Simulation summary

Compound	Symmetry	System	Functional	Remark	Result
gas-phase reaction BMe3(PH3) → BMe3 + PH3	-	-	PBE0-D3(BJ)	this method missed its lab check	enthalpy of bond dissociation at 298 K 20.8 kJ/mol; ΔS of reaction at T = 298 K and p = 1 bar 167 J/(mol K)
Si–O bond scission in Si(OH)F2-OSiH3, a molecular model of SiO2, via acidic hydrolysis with H3O⁺ in water	-	3 further explicit waters, etchant at 1 mol/L, associative path	LC-ωPBE-D3(BJ)/SMD//B3LYP-D4	this method missed its lab check; probably too high, as the hydronium must stay beside the bond	free energy of activation ΔG_act (25 °C, max. rise from reactants or any prior minimum) 73.9 kJ/mol; base-10 logarithm of the per-bond Eyring rate in s⁻¹ at 25 °C and an etchant concentration of 1 mol L⁻¹ -0.2
O-vacancy defect near the interface of an amorphous HfO2 film on amorphous In2O3	-	0.3 Å into the amorphous In2O3 from interface 2, at a site bonded to 2 Hf + 2 In	TASK	one site in one model; one charge is only metastable; the defect moves or rebonds away from this site; not converged with the cell's size; a lower structure may be missing; the same calculation in HSE06 missed its lab check	(+2/0) charge transition level above the VBM of amorphous In2O3 3.16 eV
rhodium silicide	Pnma	Si on Rh's site paired with one Rh vacancy	GGA-PBEsol	the same calculation in r2SCAN missed its lab check on diffusion in compounds; a lower path may exist	migration energy along a 2.84 eV; activation energy for diffusion along a (formation + migration), stoichiometric crystal at 300 °C 7.58 eV; activation energy for a-axis migration, measured from the lowest-lying metastable configuration on the path 2.72 eV; migration energy Em (∥ b) 2.68 eV; activation energy for diffusion along b (formation + migration), stoichiometric crystal at 300 °C 7.43 eV; migration barrier along the b axis relative to the lowest metastable state on the path 2.57 eV